Calculated properties

Rb2P2S6 (space group Immm)
functional: TASK
calculated TASK lowest direct band gap minus fundamental band gap: 0.02 eV

Ti₂Mo (space group I4/mmm), (001) surface plane
functional: r²SCAN
specific surface energy: 1.49 J/m^2

CuAu-I ordered InGaAs₂ (space group P4̄m2)
functional: G0W0@r2SCAN (with r2SCAN's spin-orbit coupling added)
calculated min. direct gap (G0W0, incl. SOC): 0.54 eV
calculated difference between the direct and fundamental band gaps (G0W0+SOC): 0.00 eV

MoSi2-type Hf2Cu (space group I4/mmm), (100) surface
functional: r²SCAN
work function Φ: 3.59 eV

GaSn₂Bi (space group I4̄2d), wavelength: 555, thickness: 200
functional: r²SCAN
R at 555 nm: 43 %
LSPR quality factor −ε′/ε″ (λ = 555 nm): 0.00
L*: 72.1
a* (+ red, − green): -1
CIE b*: -5
chroma in the L*a*b* color space: 5

LiNbO3-type FeScO3 (space group R3c)
functional: PBEsol+DMFT at 600 K with no U on the anions, paramagnetic, at long wavelengths
long-wavelength index of refraction from dynamical mean-field theory: 2.10

BaIn₂Pb₆ (space group Immm)
functional: r²SCAN
net magnetic moment μ: 0.00 Bohr magnetons per atom

SrSn₂O₃ (space group P2₁/c)
functional: r²SCAN
E_f: -1.99 eV/atom